* rutile TiO2 with 1 La for Ti and 1 V for Ti in 16 formula units, lowest arrangement found, stress-free, space group P1, the ideal rutile cell's axes a ≤ b, single domain at 0 K and fixed strain: DFT-PBEsol (remark: the same calculation in r2SCAN+rVV10 missed its lab check; the rutile cell is partly reconstructed; the rutile cell can't hold a distortion that may lower it; the cell is polar, so this may be a frozen ferroelectric's response; undoped rutile TiO2 comes out much too soft) static relative permittivity εr (lowest principal value) 75.2, middle eigenvalue of the static dielectric tensor 187, largest principal component of the total (electronic + ionic) static dielectric tensor 210
* amorphous Ga-Zn-O with Ga:Zn = 1:1, Zn atom (bonded to 4 O; 3.63 Å from the defect) at an O vacancy (charge +2; the missing O was bonded to 2 Ga and 1 Zn; nearest metals Ga at 1.9 Å, Zn at 2.0 Å, Ga at 2.7 Å, Ga at 3.3 Å and Zn at 3.4 Å): DFT (r2SCAN) (remark: not checked against measurements; a learned potential made the glass; without the cell's charged background, about 0.2 eV higher per unit of positive charge; with the core hole its sign may differ) initial-state chemical shift of the Zn 1s binding energy from its mean in the defect-free film -0.27 eV, ΔEB(Zn 1s, initial state) with respect to the same site in the defect-free cell -0.38 eV
* β-Ga2O3 (space group C2/m), Re on Ga's site, charge +1, spin 3/2, on the Ga site with 6 O at a mean 2.00 Å, about Cs symmetry, nucleus: O with 2 Ga at 1.86 to 1.98 Å and 1 Re at 2.00 Å, 2.0 Å from the atom with the most spin, mean of 2 alike: hybrid DFT (HSE06) ¹⁷O Fermi contact term -1.76 MHz, ¹⁷O dipolar hyperfine coupling T (A∥ = a_iso + 2T) -3.29 MHz, ¹⁷O NQCC 5.11 MHz, nuclear quadrupole coupling asymmetry η 0.39, N↑ − N↓ in the atom's Voronoi cell 0.116 electrons, s-projected spin magnetization within the atom's PAW sphere 0.001 electrons
* low-cristobalite SiO2(101) with 4.9 single silanol groups per square nanometre, reaction O-Zr(NMe2)3* + O → O-Zr(NMe2)2(NMeCH2)* + OH (hydrogen abstraction by a radical; following O-H* + Zr(NMe2)4 → O-Zr(NMe2)3* + HNMe2; the grafted Zr is bonded to one O and one OH of the surface), 1.63 nm² slab cell: RPBE//r2SCAN+rVV10 (remark: not checked against measurements; other bonds change too; the starting surface has a lower form) E_rxn (separated products vs. separated reactants) -1.07 eV